Simulation summary

r2SCAN run on Al8Ir2Ge [C2/m] finished: elastic constant (C11) = 253 GPa, elastic constant (C12) = 92.5 GPa, elastic constant (C13) = 74.1 GPa, elastic constant (C22) = 191 GPa, elastic constant (C23) = 84.3 GPa, elastic constant (C33) = 285 GPa